{"formula": "triclinic AlW3O8", "sg": "P-1", "xc": "derived from Berry phases for the Born charges (r2SCAN+U)", "maximum principal-axis Born charge Z* for W [e]": 7.77}